DFT results

Crystal; Space group; Theory; Mass per unit volume [g cm⁻³]; Mean NN distance [Å]; Unit-cell edge length a [Å]; Average nearest-neighbor distance at the 6-coordinate Fe site [Å]
MnFeLa₂O₆; Fm-3m, no. 225; LDA; 7.490; 2.041; 7.546; 1.890